Calculated properties

At the r²SCAN level, MnPd2Pt [P4/mmm] (at the lattice parameters of MnPtNi2) shows a magnetic moment of 1.1 μB per atom.